PBEsol run on Ba3Lu2O7 [I4/mmm], at 3 GPa finished: lowest optical phonon at the zone centre (negative if imaginary) = 59.17 cm⁻¹
LDA run on tetragonal YSbOS2 [P4/nmm] finished: lowest optical phonon at the zone centre (negative if imaginary) = -104.3 cm⁻¹
HSE06 run on monoclinic TiRhCu [C2/c], +4.5% biaxial strain in the (010) plane finished: density of states within about 0.2 eV of the Fermi level = 0.362 states/eV per atom, energy relative to the unstrained cell = 53.97 meV/atom, mean in-plane stress, positive in tension = 12.75 GPa
SevenNet-0+D3(BJ) (machine-learned potential) run on rhombohedral Rb2AuCl [R-3m] (remark: doubtful: it relaxed to a cell whose proportions differ from the given one's by over 8%) finished: energy of formation = -1.1 eV/atom